{"formula": "hydroxylated α-Al2O3(0001), with 15.3 bridging OH per nm²", "case": "band of the Al-O stretch of OH bonded to two Al (one mode per cell) at the reacting site after the step O-H* + SiMe3Cl → O-SiMe3* + HCl, 1.4 nm² cell", "xc": "DFT-PBEsol", "remark": "not checked against measurements; the product may have lower forms; less sure, as it couples to atoms that were held", "infrared intensity (per cell, field normal to the surface) [km/mol]": 3.1}
{"formula": "alpha-GaN", "case": "defect pair of a Li dopant on a Ga site and an In dopant on a Ga site, charge -1, spin 1/2, about Cs symmetry, nucleus: In with 4 N at 2.08 to 2.13 Å, part of the defect, 5.05 Å from the atom with the most spin", "xc": "PBEsol on HSE06 geometries", "quadrupole coupling eQVzz/h of ¹¹⁵In [MHz]": -94.9, "net spin on the atom (in its Voronoi cell) [electrons]": 0.005}
{"formula": "silyl-transfer reaction CuI + SiH2Cl2 → Cu(SiHCl2) + HI in the gas phase", "xc": "ωB97X-D3(BJ)", "reaction entropy at 298 K and 1 bar [J/(mol K)]": 4.1, "zero-point contribution to the reaction enthalpy [kJ/mol]": -8.2}
{"formula": "ordered Ga0.875Al0.125As", "sg": "#216", "case": "Sn dopant on an As site, an ordered alloy, on the 16e site with 4 Ga neighbours at a mean 2.46 Å", "xc": "hybrid DFT (HSE06)", "remark": "a further charge may be stable; not checked against measurements", "highest stable charge [e]": 0.00, "lowest stable charge [e]": -1}
{"formula": "F-terminated amorphous HfO2 (6.7 F nm⁻²)", "case": "surface Hf atom (bonded to 7 O, and to F of the adsorbate; 3.8 Å below the adsorbate-free surface's top heavy atom) beside intact adsorbed F2, coverage 0.84 per nm²", "xc": "r2SCAN on r2SCAN+rVV10 geometries", "remark": "one small patch, and a learned potential made the glass; the surface is metastable, as it has a lower form; partly dissociated, with a bond stretched by over 18%; at best metastable, as a reacted form is lower", "Bader charge of Hf (ground state) [e]": 2.68, "Bader charge of Hf (with the core hole, counting its charge) [e]": 2.82}
{"formula": "bare GaN(10-10) surface", "case": "reaction NH3(g) → NH2* + H* (dissociative adsorption; NH2 goes to the Sc atom and H to the N atom) at two bonded surface atoms (bare Sc and bare N), 1.32 nm² cell", "xc": "RPBE//r2SCAN+rVV10", "remark": "not checked against measurements", "adsorption energy before reaction (negative if bound) [eV]": -1.09, "reaction energy (from the separated reactants to the product) [eV]": -1.33}
{"formula": "InGaZnO4", "sg": "#10", "case": "defect pair of a N dopant on an O site and a Li dopant on a Zn site, with its cations ordered, on the O site with 2 Ga + 2 Zn neighbours at a mean 2.03 Å, net spin 2 μB at charge +2 and 1 μB at charge +1, in a metastable form at charge +2", "xc": "r2SCAN + one-dimensional multiphonon theory with HSE06 coupling", "remark": "one charge is never the lowest (negative U); one charge would lose its carrier to a band; from an extrapolated curve; depends on where the coupling is taken; such values missed their lab check badly, and real capture can be far faster", "direct multiphonon capture cross-section at 300 K (electron capture at charge +2) [cm²]": 1.9e-14}
{"formula": "amorphous In-Zn oxide (In:Zn = 1:2)", "case": "O atom (bonded to 4 Zn; to 1 In and 4 Zn without the defect; 2.50 Å from the defect) at an O vacancy (charge +2; the missing O was bonded to 3 Zn; nearest metals Zn at 2.1 Å, Zn at 2.2 Å, Zn at 2.8 Å, Zn at 2.8 Å and Zn at 3.2 Å)", "xc": "LAK on r2SCAN geometries", "remark": "such values missed their lab check; a learned potential made the glass", "quadrupole coupling C_Q of ¹⁷O [MHz]": -1.60}
{"formula": "gaseous W(CO)4(thf)", "case": "name: tetracarbonyl(tetrahydrofuran)tungsten", "xc": "PBE0-D3(BJ)//ωB97X-D3(BJ)", "remark": "not checked against measurements", "vertical ionization energy [eV]": 7.29, "adiabatic ionization energy [eV]": 7.12, "vertical electron affinity [eV]": 0.79, "adiabatic electron affinity [eV]": 1.15, "anion vertical detachment energy [eV]": 1.61}
{"formula": "clean TiO2 anatase (101)", "case": "ordered monolayer of the phosphonic acid C12H24F3O3P (R-PO(OH)2 → RPO3H* + H*, R = 12,12,12-trifluorododecyl, H* on a surface anion)", "xc": "BEEF-vdW on rev-vdW-DF2 geometries", "remark": "not checked against measurements; a small difference, which magnifies errors; at one density or more, protons moved, so the layer isn't quite the equation's product", "reaction energy per added molecule (on going from 3.45 to 3.88 per nm², negative if favourable) [eV]": -1.9}
{"formula": "clean cobalt (0001) surface", "case": "ordered monolayer of the alkyne C12H5F17 (R-C≡CH → RCC* + ½ H2, R = 1H,1H,2H,2H-perfluorodecyl), 3.17 molecules per nm², 1 per cell", "xc": "rev-vdW-DF2", "number of gauche bonds in the tails [per cell]": 0, "mean number of bonds to the surface [per molecule]": 6, "mean bond length from the molecule's C to the surface's Co [Å]": 2.01}
{"formula": "quartz (SiO2)", "sg": "#154", "case": "defect pair of a F interstitial and a C dopant on a Si site, net spin 1 μB at charge -2 and 0 μB at charge -3", "xc": "HISS", "remark": "it has rearranged away from the named sites; a lower electronic state was found; the pair isn't bound at some charges; an unsure charge correction; the carrier changes its orbital on the way; one vibration describes it poorly; from an extrapolated curve; such barriers missed their lab check, and real ones can be far lower", "classical capture barrier from the configuration-coordinate curves (hole capture at charge -3) [eV]": 2.37}
{"formula": "Al(CH3)2Cl(ads) → Al(CH3)2(ads) + Cl(ads) on the Rh(100) surface", "xc": "r2SCAN+rVV10//rev-vdW-DF2", "remark": "the same calculation in rev-vdW-DF2 missed its lab check; it probably has a faster way to split", "activation barrier from the adsorbed reactant [eV]": 0.23, "energy of the transition state relative to the gas-phase reactant [eV]": -2.49}
{"formula": "V_Si near the interface of SiO2 on strain-relaxed Si0.5Ge0.5(001)", "case": "4.9 Å into the Si0.5Ge0.5 from interface 2, at a site bonded to 2 Ge + 2 Si", "xc": "hybrid DFT (HSE06)", "remark": "one site in one model; one charge is only metastable; the defect moves or rebonds away from this site; a nearby site is lower; a lower state of another sort isn't counted; its rebonding leaves an atom further out short of a bond; this method missed its lab check", "transition level above valence band of Si0.5Ge0.5 (-1/-2) [eV]": -0.08, "transition level below conduction band of Si0.5Ge0.5 (-1/-2) [eV]": 1.01, "transition level above valence band of amorphous SiO2 (-1/-2) [eV]": 4.17, "transition level below conduction band of amorphous SiO2 (-1/-2) [eV]": 3.30}
{"formula": "Si in the Σ11 (332) symmetric grain boundary with a [1-10] tilt axis in bcc W", "case": "substituting for W, 4.25 solute atoms per nm²", "xc": "LAK + Landauer transport", "remark": "the same calculation in r2SCAN missed its lab check on pure metals' clean boundaries; may not be converged", "specific resistance added to the clean boundary's [fΩ m²]": -0.78, "specific resistance [fΩ m²]": 1.45, "mean electron reflection probability [%]": 51.5, "Landauer conductance per area [×10¹⁵ S/m²]": 0.3555}
{"formula": "Si(100)-(2×1):F with one F on each dimer atom", "case": "etch step (*O)(*Si)(*SiF)SiF + F(g) → (*O)(*SiF)SiF2 + *Si• (F• breaking the Si-Si back bond; O inserted in one of its back bonds), 1.18 nm² cell", "xc": "HSE06-D3(BJ)//r2SCAN+rVV10 with a ωB97M-V cluster correction", "remark": "not checked against measurements; its electronic state is in doubt", "reaction energy (from the separated reactants to the product) [eV]": -4.35}
{"formula": "bare Cu(111) surface", "case": "surface Cu atom (bonded to 9 Cu, and to O of the adsorbate; 0.1 Å above the adsorbate-free surface's top heavy atom; one of 2 alike) beside intact adsorbed SiMe2(OMe)2, coverage 1.14 per nm²", "xc": "r2SCAN on r2SCAN+rVV10 geometries", "Bader charge of Cu (ground state) [e]": 0.12, "Bader charge of Cu (with the core hole, counting its charge) [e]": 0.61}
{"formula": "Mg-substituted SiGe (F-43m, 3.12% Mg occupancy on the Si site, 7.3×10²⁰ cm⁻³)", "case": "ordered alloy, periodic array of neutral dopants, at the undoped r2SCAN lattice, no spin-orbit coupling", "xc": "DFT (r2SCAN)", "remark": "not checked against measurements", "Fermi level below the valence band edge (undoped host with as many holes in rigid bands) [eV]": 0.451, "density of states at the Fermi level (undoped host with as many holes in rigid bands) [per eV per cm³]": 5.5e+21}
{"formula": "an O dangling bond (backed by one Si) with added F near the interface of SiO2 on Si(001)", "case": "4.0 Å into the amorphous SiO2 from interface 1", "xc": "DFT (r2SCAN)", "remark": "one site in one model; shallow levels aren't counted; a lower structure may be missing; the passivant doesn't stay bonded at the defect; the defect moves or rebonds away from this site", "stable charge with the Fermi level at the VBM of Si [e]": -1, "stable charge with the Fermi level at the CBM of Si [e]": -2}
{"formula": "an O vacancy near the interface of amorphous SiO2 on rutile SnO2(101)", "case": "1.9 Å into the rutile SnO2 from interface 1, total charge 0, reaction: the O vacancy + H2 → 2 H on its cations", "xc": "r2SCAN+rVV10", "remark": "one path at one site in one model; the H2 is bound to the site; not checked against measurements", "energy of the initial state relative to the neutral site alone and H2 in the gas [eV]": 1.24, "energy of the transition state relative to the neutral site alone and H2 in the gas [eV]": 1.36, "energy of the final state relative to the neutral site alone and H2 in the gas [eV]": -0.13}
{"formula": "glassy Ga2O3", "case": "Ga atom (bonded to 4 O; 3.27 Å from the defect) at an O vacancy holding one H (charge -1; as H on metal; the missing O was bonded to 3 Ga; nearest metals Ga at 1.7 Å, Ga at 1.9 Å, Ga at 2.1 Å, Ga at 3.1 Å and Ga at 3.3 Å)", "xc": "DFT (r2SCAN)", "remark": "such values missed their lab check; a learned potential made the glass; metals trap two of the electrons; includes a lasting rearrangement of the glass; the sign means little, as η is near 1", "quadrupole coupling C_Q of ⁷¹Ga [MHz]": 16.6, "field-gradient asymmetry η": 0.92}
{"formula": "Mn ad-cluster of 4 atoms on Al(111)", "case": "lowest form found, unreacted with the surface", "xc": "DFT-PBEsol", "remark": "the same calculation in r2SCAN+rVV10 missed its lab check; rests on an intact structure that is metastable against reacting with the surface", "energy to split into adsorbed clusters of 2 and 2 atoms [eV]": 1.22}
{"formula": "[Pt(C2H7NO)2]²⁺ complex in water", "case": "square planar, singlet, ligand bound by 2 alcohol OH and 2 amine N, protonated at coordinated alcohol O ×2; ligand, in any protonation state: ethanolamine", "xc": "B3LYP-D4/C-PCM with no outer waters", "bond length from Pt to the ligand's amine N [Å]": 2.032, "bond length from Pt to the ligand's alcohol OH [Å]": 2.090}
{"formula": "a-InGaZnO (In:Ga:Zn = 1:4:1)", "case": "O atom (bonded to 1 In and 2 Ga; 2.98 Å from the defect) at interstitial H (charge -1; as H on metal; nearest metals Ga at 1.6 Å, Ga at 1.8 Å, Zn at 2.8 Å, Ga at 3.1 Å and In at 3.2 Å)", "xc": "HSE06 on r2SCAN geometries", "remark": "such values missed their lab check; a learned potential made the glass; usually not the lowest form at this charge", "quadrupole coupling C_Q of ¹⁷O [MHz]": 5.38}